Computed values

Q: What does transition-state theory on r2SCAN+rVV10 give for the reaction Ge-Ge + HF → Ge-F + H-Ge of one molecule with one Ge-Ge bond in a-GeSe (at one 2.5 Å bond picked for a low product, with the attacked Ge bonded to 3 Se and 1 Ge, and the leaving Ge to 4 Ge at angles of 82°, 107° and 112° to the bond) (remark: not checked against measurements; a learned potential made the glass; may be several orders of magnitude too high; no tunnelling or back reaction)?
A: The lg k at 25 °C (rate constant k in s⁻¹, reactant molecule already beside the bond) is -5.1 and the lg r at 25 °C (reaction frequency r per bond in s⁻¹, gas uptake equilibrated at 1 bar) is -13.5.

Q: What does r2SCAN+rVV10 + harmonic transition-state theory on rescaled rev-vdW-DF2 geometries and vibrations give for inward diffusion of H at the Al-terminated (110) surface of the γ phase of TiAl (indices of the four-atom cell, 1.5 H atoms/nm², from its most stable site up to 2.15 Å deep to that 2.15 to 5 Å deep, no tunneling) (remark: not checked against measurements; the slab may have a lower magnetic state)?
A: The rate constant at 200 °C expressed as log₁₀(k/s⁻¹) is 6.8, the rate constant at 300 °C expressed as log₁₀(k/s⁻¹) is 7.8 and the rate constant at 400 °C expressed as log₁₀(k/s⁻¹) is 8.6.

Task: estimate the rev-vdW-DF2 + harmonic transition-state theory result for fluorine diffusion toward the stepped Mo(321) surface from below (adsorbed fluorine at 10.8 atoms per nm² (6 per cell), only the most loosely bound atom below the surface, moving from its most favorable site between 2.15 and 4.3 Å deep to the most favorable one at most 2.15 Å deep) (remark: not checked against measurements).
Answer: rate constant at 200 °C expressed as log₁₀(k/s⁻¹) 9.7, rate constant at 300 °C expressed as log₁₀(k/s⁻¹) 10.3 and rate constant at 400 °C expressed as log₁₀(k/s⁻¹) 10.7

Q: What does BEEF-vdW + harmonic transition-state theory on rescaled rev-vdW-DF2 geometries and vibrations give for inward carbon diffusion at ScSi(010) (Sc-terminated) (cell axes ordered c < a < b, 1.7 C/nm², inward from its most stable site on the surface to its most stable site up to 2.15 Å deep) (remark: not checked against measurements; run without spin, though it may be magnetic)?
A: The rate constant at 200 °C expressed as log₁₀(k/s⁻¹) is 5.1, the rate constant at 300 °C expressed as log₁₀(k/s⁻¹) is 6.5 and the rate constant at 400 °C expressed as log₁₀(k/s⁻¹) is 7.4.